Simulation summary

Compound; Case; Theory; Remark; Adsorption energy difference from the bare surface (positive if weaker) [eV]
(CH3)3CNH2* on p-cymene-precovered Ru(0001) (0.6 cymene/nm²); 1.59 nm² cell, cymene: p-cymene; optB88-vdW//rev-vdW-DF2; "the same calculation in rev-vdW-DF2 missed its lab check on clean surfaces; the clean surface's cell may differ in width"; 0.11
SiH2Cl2/NbSi2(10-12) (Si-terminated, Si precoverage 13.7 nm⁻²); supercell area of 1.53 nm²; rev-vdW-DF2; "this method missed its lab check on clean surfaces; an adsorbed state may be short-lived; the layer has a lower arrangement that the search missed; it binds differently on the clean surface"; 0.50